Crystal; Space group; Theory; Computed minimum direct band gap [eV]; Computed band gap with SOC [eV]
ordered KGe₀.₅Si₀.₅; P23; DFT-HSE06; 1.51; 1.51